Formula; Symmetry; Case; experiment; Functional; Result
beta-gallium oxide; -; -; band gap = 4.8 eV; HSE; "computed widest gap near the Fermi level 4.171 eV; computed gap between filled and empty levels 4.171 eV"
ZrVSi2O7; C2, #5; neutral point defect Va_O (site 2 of 4), 33-atom simulation cell; -; HSE; "computed widest gap near the Fermi level 2.207 eV; computed gap between filled and empty levels 2.207 eV; net spin moment of the cell 9 μB; largest spin moment on one atom 2.650 μB"